At the PBEsol ΔSCF on r2SCAN+rVV10 geometries level, a Si atom (in C2H6ClSi; bonded to 2 C and Cl, and to O of the surface) of reacted SiMe2Cl2 (split into C2H6ClSi (on O and Zr) and Cl (on Zr)) on clean m-ZrO2(-111) (adsorption density 0.75 nm⁻²) (remark: not checked against measurements; other products may be lower) shows a core-level Si 2p3/2 binding-energy shift (relative to Si bonded to 2 C and 2 Cl in gaseous SiMe2Cl2) of -1.09 eV. At the RPBE ΔSCF on r2SCAN+rVV10 geometries level, a Si atom (bonded to 3 H and N, and to 2 Ni of the surface) of intact adsorbed SiH3(NMe2) on bare, unpassivated NiSi(010) (space group No. 62, Pnma setting, b shortest) (adsorption density 0.89 nm⁻²) (remark: not checked against measurements; the thin slab distorts; the surface is metastable, as it has a lower form) shows a core-level Si 2p3/2 binding-energy shift (relative to Si bonded to 3 H and N in gaseous SiH3(NMe2), after adding the adsorbate-free surface's work function) of -1.11 eV. At the r2SCAN ΔSCF on r2SCAN+rVV10 geometries level, a Si atom (bonded to H and 3 C) of intact adsorbed SiHMe3 on F/a-Al2O3 at 7.2 F atoms nm⁻² (adsorption density 0.90 nm⁻²) (remark: not checked against measurements; one small patch, and a learned potential made the glass; the surface is metastable, as it has a lower form) shows a core-level Si 2p3/2 binding-energy shift (relative to Si bonded to H and 3 C in gaseous SiHMe3) of 1.02 eV, an initial-state part of the Si 2p3/2 shift (relative to Si bonded to H and 3 C in gaseous SiHMe3) of 1.88 eV and a final-state (screening) part of the Si 2p3/2 shift (relative to Si bonded to H and 3 C in gaseous SiHMe3) of -0.86 eV. According to RPBE ΔSCF on r2SCAN+rVV10 geometries, a Si atom (in C6H12NSi2; bonded to N and 3 C; one of 2 alike) of reacted SiMe3(NHSiMe3) (split into C6H12NSi2 (on Ti) and 7 × H (on Ti)) on clean Ti(0001) (adsorption density 0.84 nm⁻²) (remark: not checked against measurements; other products may be lower) has a core-level Si 2p3/2 binding-energy shift (relative to Si bonded to N and 3 C in gaseous SiMe3(NHSiMe3), after adding the adsorbate-free surface's work function) of -0.90 eV. At the HSE06 ΔSCF on r2SCAN+rVV10 geometries level, a Si atom (bonded to 3 C and Cl) of intact adsorbed SiMe3Cl on pristine Cu2O (111) facet (adsorption density 0.81 nm⁻²) (remark: not checked against measurements; another termination may be more stable; the surface is metastable, as it has a lower form; includes a rearrangement of the slab; at best metastable, as a reacted form is lower; less sure, as electrons probably drifted into a level that the hole pulls down) shows a core-level Si 2p3/2 binding-energy shift (relative to Si bonded to 3 C and Cl in gaseous SiMe3Cl) of 0.12 eV. According to HSE06 ΔSCF on r2SCAN+rVV10 geometries, a Si atom (in a molecule with no bond to the surface; bonded to 2 H and 2 N) of intact adsorbed SiH2(NEt2)2 on β-Si3N4(0001) slab terminated by 6.0 NH2 and 6.0 NH per square nanometer of surface (adsorption density 0.67 nm⁻²) (remark: not checked against measurements) has a core-level Si 2p3/2 binding-energy shift (relative to Si bonded to 2 H and 2 N in gaseous SiH2(NEt2)2) of -0.69 eV. According to r2SCAN ΔSCF on r2SCAN+rVV10 geometries, a Si atom (in C4H12NSi; bonded to 2 H and N, and to O of the surface) of the adsorbed product of the step O-H* + SiH2(NEt2)2 → O-SiH2(NEt2)* + HNEt2 on OH/H-terminated Ge(100)-(2×1) (one of each per dimer, all OH on the same side of the dimer row) (adsorption density 0.78 nm⁻²) (remark: not checked against measurements; the product may have lower forms) has a core-level Si 2p3/2 binding-energy shift (relative to Si bonded to 2 H and 2 N in gaseous SiH2(NEt2)2) of -0.25 eV, an initial-state part of the Si 2p3/2 shift (relative to Si bonded to 2 H and 2 N in gaseous SiH2(NEt2)2) of 1.05 eV and a final-state (screening) part of the Si 2p3/2 shift (relative to Si bonded to 2 H and 2 N in gaseous SiH2(NEt2)2) of -1.30 eV. According to HSE06 ΔSCF on r2SCAN+rVV10 geometries, a Si atom (in H8NSi3; bonded to 2 H and N, and to O of the surface; Si-N 1.76 Å, Si-surface O 1.69 Å) of reacted trisilylamine (split into H8NSi3 (on O and Zn) and H (on Zn)) on hydroxylated wurtzite ZnO(0001), with 5.6 bridging OH per nm² (coverage 0.92 per nm²) (remark: not checked against measurements; the slab has an unscreened polarization field; other products may be lower) has a core-level Si 2p3/2 binding-energy shift (relative to Si bonded to 3 H and N in gaseous SiH3(NSi2H6)) of -2.14 eV.